DFT results

aqueous species B(HO₂)₂(OH)₂⁻, tetrahedral, singlet, ligand bound by 2 O, protonated at O ×2; ligand, in any protonation state: peroxide by B3LYP-D4/C-PCM with no outer waters => length of the shortest bond between B and the ligand's O 1.494 Å, longest bond length from B to the ligand's O 1.501 Å, min. bond length (B-OH) 1.444 Å, largest B–O(hydroxido) bond distance 1.456 Å